First-principles data

r2SCAN and r2SCAN+rVV10 run on tetragonal magnesium telluride in P42/mnm, No. 136 finished: max. polar LO freq. = 308 cm^-1; vs measured: MgTe (phase not stated): zone-centre LO phonon 292 cm⁻¹ (300 K, Raman spectroscopy)
r2SCAN and r2SCAN+rVV10 run on orthorhombic BiInS3 in Pnma, No. 62 finished: max. polar LO freq. = 313 cm^-1